Calculated properties

When B2 RhZn (with the lattice vectors of RhAl) is calculated with r²SCAN (remark: without LO-TO splitting), the top optical phonon is 232 cm-1.
When BaZnGa2Al in I-4m2, #119 (uniaxially strained by -1% along [001]) is calculated with PET-MAD-S 1.6 (machine-learned potential) (remark: without LO-TO splitting), the top optical phonon is 258 cm-1.